Calculated properties

[r2SCAN+rVV10] bare TiN(100), surface Ti atom (bonded to 5 N, and to C of the adsorbate; 0.1 Å above the adsorbate-free surface's top heavy atom) beside intact adsorbed CH3, coverage 0.86 per nm²: shortest bond length Ti-N = 2.12 Å, longest bond length Ti-N = 2.27 Å, bond length Ti-C (to the adsorbate) = 2.16 Å